Simulation summary

[r2SCAN meta-GGA] Mg12 S11 Te1 (space group Pmmm, no. 47): ΔH_f = -1.59 eV/atom
[r2SCAN meta-GGA] Sn2 Sr3 Zn2 (space group Immm, no. 71): ΔH_f = -0.60 eV/atom